tetragonal La2 Sn2 Sr1 in P4/mbm, point defect In_Sn, site fraction 1/12
functional: r²SCAN
lattice constant a: 9.148 Å
unit-cell edge length c: 4.139 Å
avg. dopant–NN distance (8 neighbors): 3.444 Å
per-atom volume change ΔV/V0: 0.130 %